{"formula": "AlN", "case": "silver replacing aluminum (AgAl), charge +1, spin 3/2, about C3v symmetry, nucleus: Al with 4 N at 1.87 to 1.90 Å, 3.13 Å from the atom with the most spin, mean of 3 alike", "xc": "HSE06", "remark": "the isotropic part lacks core polarization", "isotropic hyperfine parameter a for ²⁷Al [MHz]": -4.81, "²⁷Al anisotropic hyperfine constant b (A∥ = a + 2b) [MHz]": 0.43}
{"formula": "α-Al2O3", "sg": "R-3c", "case": "F on O's site next to Zn on Al's site, charge -1, spin 1/2, about C1 symmetry, nucleus: Al with 5 O at 1.81 to 2.02 Å and 1 F at 2.10 Å, 2.84 Å from the atom with the most spin", "xc": "r2SCAN on HSE06 geometries", "remark": "this charge is never the stable one; the isotropic part lacks core polarization", "isotropic hyperfine parameter a for ²⁷Al [MHz]": 51.4, "²⁷Al anisotropic hyperfine constant b (A∥ = a + 2b) [MHz]": 3.61}
{"formula": "h-BN", "case": "silicon replacing boron neighboring aluminum replacing boron (SiB–AlB), at the measured lattice, charge 0, spin 1/2, about C1 symmetry, nucleus: Al with 4 N at 1.75 to 2.07 Å, part of the defect, 2.78 Å from the atom with the most spin", "xc": "PBEsol on HSE06 geometries", "remark": "the isotropic part lacks core polarization", "isotropic hyperfine parameter a for ²⁷Al [MHz]": -3.52, "²⁷Al anisotropic hyperfine constant b (A∥ = a + 2b) [MHz]": 0.68}